First-principles data

rhombohedral LaAlO3 (R-3c), vanadium (V, which isn't a vacancy) on Al's site, in its lowest form at each charge; DFT (r2SCAN) (remark: rough, as the host's stress is far from linear; the supercell may bias an open shell's anisotropy; not checked against measurements); lowest principal elastic dipole moment at charge 0 (positive sign: defect expands the lattice) 6.0 eV; intermediate principal elastic dipole component, charge 0 (sign convention: positive = expansive) 7.6 eV; largest principal value of the elastic dipole tensor in charge state 0 (positive for lattice expansion) 9.5 eV
rutile SnO2 (P42/mnm, no. 136), Co substituting for Sn, in its lowest form at each charge; hybrid DFT (HSE06) (remark: the supercell may bias an open shell's anisotropy; not checked against measurements); lowest principal elastic dipole moment at charge 0 (positive sign: defect expands the lattice) -15.9 eV; intermediate principal elastic dipole component, charge 0 (sign convention: positive = expansive) -14.3 eV; largest principal value of the elastic dipole tensor in charge state 0 (positive for lattice expansion) -11.9 eV
Si-I, O at an interstitial site neighboring a substitutional Se dopant, in its lowest form at each charge; hybrid DFT (HSE06); lowest principal elastic dipole moment at charge +1 and EF = Ev (positive sign: defect expands the lattice) 5.4 eV; intermediate principal value of the elastic dipole tensor (positive = expansive) for charge state +1, Fermi level at the VBM 6.9 eV; most positive principal value of the elastic dipole tensor for charge state +1, Fermi level pinned at the VBM (positive for an expansive defect) 17.9 eV
α-Al2O3 (R-3c), C on Al's site next to La on Al's site, in its lowest form at each charge; DFT (r2SCAN) (remark: the supercell may bias an open shell's anisotropy; not checked against measurements); lowest principal elastic dipole moment at charge 0 (positive sign: defect expands the lattice) 18.4 eV; intermediate principal elastic dipole component, charge 0 (sign convention: positive = expansive) 31.1 eV; largest principal value of the elastic dipole tensor in charge state 0 (positive for lattice expansion) 48.0 eV